Relaxed structures from a DFT study of an NbOI2-type monolayer of TaOBr2

They can include metastable forms, forms that only their symmetry keeps from distorting, and reference structures, such as a clean host or a free molecule. Many lattices were held, and may come from another functional.

A free-standing sheet (4 Br, 2 O and 2 Ta atoms), relaxed in r2SCAN+rVV10:
8
Lattice="3.8386 0 0 0 6.9326 0 0 0 19" pbc="T T F"
Br 0.05 0 7.383
Br 0.05 3.466 7.718
Ta 0.05 1.477 9.5
O 1.969 1.547 9.5
O 1.969 5.385 9.5
Ta 0.05 5.456 9.5
Br 0.05 3.466 11.282
Br 0.05 0 11.617

A free-standing sheet (4 Br, 2 O and 2 Ta atoms), relaxed in r2SCAN+rVV10 with the lattice free:
8
Lattice="3.8386 0.0002 0 -0.0005 6.9327 0 0 0 19" pbc="T T F"
Br 0.05 0 7.383
Br 0.049 3.466 7.718
Ta 0.049 1.477 9.5
O 1.969 1.548 9.5
O 1.969 5.385 9.5
Ta 0.049 5.456 9.5
Br 0.049 3.466 11.282
Br 0.05 0 11.617

A free-standing sheet (4 Br, 2 O and 2 Ta atoms), relaxed in r2SCAN:
8
Lattice="3.8447 0 0 0 6.9679 0 0 0 19" pbc="T T F"
Br 0.05 0 7.384
Br 0.05 3.484 7.723
Ta 0.05 1.482 9.5
O 1.972 1.55 9.5
O 1.972 5.418 9.5
Ta 0.05 5.486 9.5
Br 0.05 3.484 11.277
Br 0.05 0 11.616

A free-standing sheet (4 Br, 2 O and 2 Ta atoms), relaxed in r2SCAN with the lattice free:
8
Lattice="3.8448 0.0002 0 -0.0003 6.9678 0 0 0 19" pbc="T T F"
Br 0.05 0 7.384
Br 0.05 3.484 7.723
Ta 0.05 1.482 9.5
O 1.972 1.549 9.5
O 1.972 5.419 9.5
Ta 0.049 5.486 9.5
Br 0.05 3.484 11.277
Br 0.05 0 11.616

A free-standing sheet (4 Br, 2 O and 2 Ta atoms), relaxed in PBEsol:
8
Lattice="3.8436 0 0 0 6.9136 0 0 0 19" pbc="T T F"
Br 0.05 0 7.401
Br 0.05 3.457 7.729
Ta 0.05 1.482 9.5
O 1.971 1.549 9.5
Ta 0.05 5.432 9.5
O 1.971 5.364 9.5
Br 0.05 3.457 11.271
Br 0.05 0 11.599

A free-standing sheet (4 Br, 2 O and 2 Ta atoms), relaxed in PBEsol with the lattice free:
8
Lattice="3.8436 0.0003 0 -0.0004 6.9134 0 0 0 19" pbc="T T F"
Br 0.05 0 7.401
Br 0.049 3.457 7.728
Ta 0.049 1.482 9.5
O 1.971 1.55 9.5
Ta 0.05 5.432 9.5
O 1.971 5.364 9.5
Br 0.049 3.457 11.272
Br 0.05 0 11.599

A free-standing sheet (4 Br, 2 O and 2 Ta atoms), relaxed in LDA:
8
Lattice="3.8221 0 0 0 6.8497 0 0 0 19" pbc="T T F"
Br 0.049 0 7.414
Br 0.049 3.425 7.735
Ta 0.049 1.472 9.5
O 1.96 1.542 9.5
O 1.96 5.308 9.5
Ta 0.049 5.378 9.5
Br 0.049 3.425 11.265
Br 0.049 0 11.586

A free-standing sheet (4 Br, 2 O and 2 Ta atoms), relaxed in LDA with the lattice free:
8
Lattice="3.822 0.0002 0 -0.0006 6.8499 0 0 0 19" pbc="T T F"
Br 0.049 0 7.414
Br 0.049 3.425 7.735
Ta 0.049 1.472 9.5
O 1.96 1.543 9.5
O 1.96 5.307 9.5
Ta 0.049 5.378 9.5
Br 0.049 3.425 11.265
Br 0.049 0 11.586
